DFT results

Crystal & Symmetry & Theory & Computed band gap E$_g$ [eV] & lab value \\
\hline
In$_7$Pb$_2$ & P$\bar{3}$1m & HSE & 0.0 & - \\
InTi2C & R3m & HSE12 & 0.0 & InTi2C (P63/mmc): band gap 0 eV (a metal, no gap) \\
HfTa$_3$Ga$_4$Sb$_4$ & I4mm & HISS & 0.0 & - \\
ZrGeO$_4$ & Cmmm & WC & 1.4 & - \\